DFT results

orthorhombic TiV3Mn4B4 in #38 was studied in GGA-PBEsol, where its formation energy equals -0.53 eV per atom.